Ba9Pb16Zr6Ti2O25Se2S14 (space group Fmm2), (010) surface / r²SCAN / surface energy 0.21 J/m2
In3ZnZr2 (space group Cmmm) / r²SCAN / resistivity at 300 K of a square wire 8 nm wide in r2SCAN, with any correction for spin-orbit coupling 29.8 μΩ cm / Drude lifetime of the electrons at 300 K in r2SCAN, with any correction for spin-orbit coupling 14.2 fs / phonon-limited resistivity at 77 K by Ziman's formula 3.13 μΩ cm / plasma energy in r2SCAN, with any correction for spin-orbit coupling 4.26 eV / rise of the phonon-limited resistivity with temperature at 300 K in r2SCAN, with any correction for spin-orbit coupling 0.357 % per K / ratio of the highest to the lowest resistivity by direction in r2SCAN, with any correction for spin-orbit coupling 1.94
tetragonal WSi2 (space group I4/mmm) / r²SCAN / density 9.91 g/cm³ / energy above competing phases -99 meV/atom / cohesive energy 6.08 eV/atom / states at Fermi level 0.06 per eV per atom; vs experiment: density 9.87 g/cm³ (tetragonal, theoretical density)
MoWScB6 (space group Pbam) / r²SCAN / shear modulus 177 GPa / Young's modulus 434 GPa
ZnAl2SnAs4 (space group I-42m) / HSE / computed least direct gap 1.62 eV / computed band gap with spin-orbit coupling 1.51 eV
Pt3Mg2O8 (space group R-3m) / r²SCAN / electronic permittivity by r2SCAN 5.38
ZnCuTlI4 (space group I222) / r²SCAN / volume 36.9 Å³/atom
Pd2Si (space group Pnma) / r²SCAN / formation energy -0.68 eV/atom; vs experiment: Pd2Si (P-62m): formation enthalpy -240.2 kJ/mol